- Ti in place of one Si atom 4.2 Å below the Si-terminated MnP-type RhSi(011) surface, axes b < a < c: rev-vdW-DF2 (remark: this method missed its lab check on pure metals) E_sub (Ti replacing Si, solid Ti and Si as references) 1.06 eV